Simulation summary

[r2SCAN] InGaZnO4 with an amorphous structure, H atom (of a hydroxyl; nearest O at 1.007 and 1.57 Å; its O has Zn at 1.99 Å (which has 4 O), Zn at 2.04 Å (6 O), In at 2.15 Å (6 O)) at interstitial H (charge +1; as a hydroxyl; nearest metals Zn at 2.3 Å, Zn at 2.3 Å, Zn at 2.6 Å, Zn at 2.6 Å and In at 2.8 Å) (remark: such values missed their lab check, which had only other elements; a learned potential made the glass): ²H QCC (C_Q) = 0.176 MHz, asymmetry parameter of the nuclear quadrupole interaction = 0.03